Calculated properties

With r2SCAN+rVV10, we obtain for the reaction O-Ru(C5H5)* + O3 → O-Ru(C5H5O3)* (oxidant's insertion; following O-H* + RuCp2 → O-Ru(C5H5)* + CpH; the grafted Ru is bonded to one O and one OH of the surface) on hydroxylated α-cristobalite SiO₂(101) with 4.9 single silanols per nm² (cell cross-section 1.63 nm² parallel to the surface) (remark: its electronic state is in doubt; the surface has already gained unpaired spins) a ZPE correction to the activation barrier, relative to the adsorbed state of -0.02 eV.